First-principles data

CuIn3As2Se2 in P-4m2 was studied in HSE06 with spin-orbit coupling, where its difference between the direct and fundamental band gaps (HSE06+SOC) equals 0.00 eV and its spin–orbit lowering of the HSE06 gap E$_g$ equals 0.09 eV.